| compound | case | functional | remark | result |
|---|---|---|---|---|
| amorphous ternary oxide containing gallium and zinc in a mole ratio of 1 to 1 | O atom (bonded to 1 Ga and 3 Zn; 3.03 Å from the defect) at an O vacancy (charge 0; the missing O was bonded to 2 Ga and 2 Zn; nearest metals Ga at 1.2 Å, Ga at 1.6 Å, Zn at 2.4 Å, Zn at 2.4 Å and Zn at 3.4 Å) | DFT (r2SCAN) | not checked against measurements; a learned potential made the glass; with the core hole its sign may differ | initial-state O 1s binding-energy shift (relative to its element's mean in the defect-free film) 0.19 eV; initial-state O 1s binding-energy shift (relative to the same atom without the defect) -0.19 eV |
| adsorbate-free InAs(110) | etch step HF(g) → F (on 1 In) + H (on 1 As) (HF splitting its H-F bond, starting over In and As), 1.57 nm² cell | transition-state theory on HSE06-D3(BJ)//r²SCAN+rVV10 | not checked against measurements | log10 of the rate of crossing the barrier in s⁻¹ (from the gas at 1 Torr, per free site, 25 °C) 3.5; log10 of the rate of crossing the barrier in s⁻¹ (from the gas at 1 Torr, per free site, 250 °C) 3.2; log10 of the rate of crossing the barrier in s⁻¹ (from the gas at 1 Torr, per free site, 600 °C) 3.2; log10 of the rate constant of crossing the barrier in s⁻¹ (from the adsorbed state, 25 °C) 4.9; log10 of the rate constant of crossing the barrier in s⁻¹ (from the adsorbed state, 250 °C) 8.1; log10 of the rate constant of crossing the barrier in s⁻¹ (from the adsorbed state, 600 °C) 9.9 |
| amorphous Ga-Zn oxide (Ga:Zn = 5:1) | Ga atom (bonded to 4 O; 3.30 Å from the defect) at an O vacancy holding one H (charge +1; as H on metal; the missing O was bonded to 2 Ga and 1 Zn; nearest metals Ga at 1.7 Å, Zn at 2.0 Å, Ga at 2.5 Å, Ga at 2.8 Å and Ga at 3.2 Å) | DFT (r2SCAN) | not checked against measurements; a learned potential made the glass; without the cell's charged background, about 0.2 eV higher per unit of positive charge; with the core hole its sign may differ | initial-state Ga 1s binding-energy shift (relative to its element's mean in the defect-free film) -0.17 eV; initial-state Ga 1s binding-energy shift (relative to the same atom without the defect) -0.15 eV |
| m-hafnium(IV) oxide | complex of fluorine in an interstitial position and a substitutional niobium impurity at the hafnium site, charge +1, spin 1/2, about C1 symmetry, nucleus: Hf with 7 O at 2.06 to 2.22 Å, 2.18 Å from the atom with the most spin | hybrid DFT (HSE06) | the isotropic part lacks core polarization | principal ¹⁷⁷Hf hyperfine value (smallest in size) -15.4 MHz; principal ¹⁷⁷Hf hyperfine value (middle in size) -16.5 MHz; principal ¹⁷⁷Hf hyperfine value (largest in size) -18.1 MHz |
| elementary step SiH₄* → SiH₃* + H* on the Si termination of Mo₃Si(110) at 7.4 nm⁻² Br precoverage | 1.35 nm² cell | r²SCAN+rVV10//rev-vdW-DF2 | the same calculation in rev-vdW-DF2 missed its lab check on clean surfaces' barriers | activation barrier from the adsorbed reactant 0.64 eV; energy of the transition state relative to the gas-phase reactant 0.45 eV |
| the reaction Al(CH3CH(CH2)CH3)2Cl* → Al(CH3CH(CH2)CH3)2* + Cl* on Al/Cu-terminated θ-CuAl2(101) | - | harmonic transition-state theory on RPBE//rev-vdW-DF2 | - | log10 of the forward rate constant in s⁻¹ (200 °C) 12.7; log10 of the forward rate constant in s⁻¹ (300 °C) 12.7; log10 of the forward rate constant in s⁻¹ (400 °C) 12.7; log10 of the backward rate constant in s⁻¹ (300 °C, per site at unit coverages) 12.4; log10 of the reaction probability per collision from the gas (300 °C) -4.0 |
| amorphous Si₃N₄ substrate covered with NH₂ at 4.3 per nm² and NH at 4.3 per nm² | etch step (*N)3Si(OH) + H2O(g) → (*N)2Si(OH)2 + *NH (H2O breaking the Si-N back bond), at the Si that starts bonded to O at 1.65, N at 1.73, N at 1.78 and N at 1.79 Å, whose 1.79 Å bond breaks, 1.16 nm² cell | rev-vdW-DF2//r²SCAN+rVV10 | not checked against measurements; its edge-sharing tetrahedra may be unusually reactive; one patch of a glass that a learned potential made; one site of one small amorphous model; the surface is metastable, as it has a lower form | reaction energy (from the separated reactants to the product) -1.52 eV |
| aqueous [Ce(H₃SiO₄)₂(OH)(H₂O)₄] complex | distorted capped trigonal prismatic, doublet, ligand bound by 2 O, protonated at O ×6; ligand, in any protonation state: silicate | ωB97M-V/SMD//B3LYP-D4 with no outer waters | - | HOMO energy -7.975 eV; LUMO energy (may be a diffuse state) 0.334 eV; continuum solvation energy -399.0 kJ/mol; dipole moment 27.82 D |